{"formula": "ordered SrZr₀.₅Ti₀.₅O₃", "sg": "P4/mmm", "xc": "LDA", "average electron effective mass [mₑ]": 0.56}